DFT results

Ta4TeSe7 (space group P3m1); DFT-r2SCAN (remark: doubtful: it includes the strain energy of another functional's geometry); energy of mixing from TaSe2 and TaTe2 in the P-3m1 structure: 6.018 meV/atom
Ta4Te5Se3 (space group Cm); HSE06+D3(BJ) (remark: doubtful: the cell and its end members may not have kept one structure); energy of mixing from TaSe2 and TaTe2 in the P-3m1 structure: 11.66 meV/atom